Simulation summary

Calculations on Al(C2H5)(EtCp) adsorbed on Al/Co-terminated CoAl(110) with rev-vdW-DF2 (remark: the program warned about an electronic state) yield a d_min(Al–Co), adsorbate Al to surface Co of 2.43 Å, a nearest-neighbour distance from adsorbate Al to surface Al of 2.54 Å, a d_min(C–Co), adsorbate C to surface Co of 2.07 Å, a d_min(C–Al), adsorbate C to surface Al of 2.22 Å, a maximum Al-C bond length within the adsorbate of 2.25 Å and a d_max(C-C) within the adsorbate of 1.54 Å.